Calculated properties

| Compound | Case | Theory | Remark | Initial-state O 1s core-level binding energy shift relative to the O average in the defect-free film [eV] | Defect-induced initial-state shift in the O 1s binding energy of the same atom [eV] |
|---|---|---|---|---|---|
| a-InGaZnO4 cooled at a rate of 270 × 10¹² K/s | O atom (bonded to 2 Ga and 1 Zn; to 3 Ga and 1 Zn without the defect; 2.50 Å from the defect) at an O vacancy (charge 0; the missing O was bonded to 1 In, 1 Ga and 2 Zn; nearest metals In at 1.6 Å, Zn at 1.8 Å, Ga at 2.3 Å, Zn at 2.8 Å and Ga at 3.4 Å) | r2SCAN meta-GGA | not checked against measurements; a learned potential made the glass; with the core hole its sign may differ | 0.28 | 0.14 |